compound, symmetry, case, theory, work function [eV]
Ba5AgZn4, P4/mmm, "(110) surface, 11.3 Å film", optB88-vdW, 1.1